Computed values

Formula & System & Theory & Remark & Result \\
\hline
OH-terminated amorphous Al2O3 (7.2 OH nm⁻²) & reaction [C2H3O2]* + Ru(tmm)(CO)3 → [C2H3O2]Ru(tmm)(CO)2* + CO (Ru(tmm)(CO)3 = tricarbonyl(trimethylenemethane)ruthenium) at a full inhibitor layer of acetic acid (bound by AcOH + OH* → C2H3O2* + H2O; 5.4 per nm²), less one molecule per cell,, 1.11 nm² supercell, gas pressure 10 Pa & transition-state theory on r2SCAN+rVV10 & not checked against measurements; an unconfirmed saddle; one patch of a glass that a learned potential made; the reference layer relaxed to a lower form; the slab has a lower form; with estimated vibrations & Arrhenius activation energy of the reaction from the adsorbed state (250 °C) 1.84 eV; log10 of the prefactor of the reaction from the adsorbed state in s⁻¹ (250 °C) 12.0; log10 of the rate constant of the reaction from the adsorbed state in s⁻¹ (250 °C) -5.8; log10 of the reverse rate constant in s⁻¹ (250 °C) 5.9; log10 of the reaction probability per collision (250 °C) -19.0 \\
bare Ru(0001) surface & reaction [C2H5O]* + Ru(PhEt)(Et-chd) → [C2H5O]Ru(PhEt)* + Et-chd (Ru(PhEt)(Et-chd) = (1-ethyl-1,4-cyclohexadiene)(ethylbenzene)ruthenium) at a full inhibitor layer of ethanol (bound by EtOH → C2H5O* + ½ H2; 5.7 per nm²), less one molecule per cell,, 1.57 nm² supercell, gas pressure 10 Pa & transition-state theory on optB88-vdW//r2SCAN+rVV10 & not checked against measurements; from a constrained structure, not a true saddle; the true top may be higher; with estimated vibrations & Arrhenius activation energy of the reaction from the adsorbed state (250 °C) 2.97 eV; log10 of the rate constant of the reaction from the adsorbed state in s⁻¹ (250 °C) -15.0; log10 of the reaction probability per collision (250 °C) -26.8 \\
amorphous SiO2 with 4.1 OH per nm² & reaction OH* + AcOH → OAc* + H2O (AcOH = acetic acid), 1.45 nm² cell, gas at 10 Pa & transition-state theory on optB88-vdW//r2SCAN+rVV10 & r2SCAN+rVV10 missed its lab check on sticking probabilities; one patch of a glass that a learned potential made; the slab has a lower form & Arrhenius activation energy of the reaction from the adsorbed state (250 °C) 1.06 eV; log10 of the rate constant of the reaction from the adsorbed state in s⁻¹ (250 °C) 2.0; log10 of the reverse rate constant in s⁻¹ (250 °C) 6.3; log10 of the reaction probability per collision (250 °C) -5.3 \\
amorphous Si3N4, surface groups: 4.3 NH2/nm² + 4.3 NH/nm² & reaction N-H* + Hf(OtBu)4 → N-Hf(OtBu)3* + tBuOH (Hf(OtBu)4 = tetrakis(tert-butoxo)hafnium) at a full inhibitor layer of acetic acid (bound by AcOH + NH2* → C2H3O2* + NH3; 4.3 per nm²), less one molecule per cell,, 1.16 nm² supercell, gas pressure 10 Pa & transition-state theory on ωB97M-V//r2SCAN+rVV10 & not checked against measurements; crowded by its periodic images; its edge-sharing tetrahedra may be unusually reactive; one patch of a glass that a learned potential made; the slab has a lower form; with estimated vibrations & Arrhenius activation energy of the reaction from the adsorbed state (250 °C) 2.15 eV; log10 of the rate constant of the reaction from the adsorbed state in s⁻¹ (250 °C) -7.6 \\